Calculated properties

Compound & Case & Functional & Ag displacement from the ideal lattice site [Å] \\
\hline
aluminum nitride (AlN) & silver on the aluminum site, in the q = -2 charge state & r²SCAN & 0.14 \\